Task: estimate the r2SCAN+rVV10 result for the etch step *IrO2 + *O → IrO3(g) (the Ir is an adatom, and takes O from the terrace) on Ir(111) with 1.0 O per nm² on its terrace (1.02 nm² cell).
Answer: interatomic Ir-O distance in the activated complex (bond made by the reaction) 2.23 angstrom, r‡(Ir-O), shorter of two cleaved bonds 2.02 angstrom, Ir-O distance at the transition state, a bond that the reaction breaks, longer of two 2.47 angstrom and minimum possible magnitude of the TS imaginary frequency 223 cm-1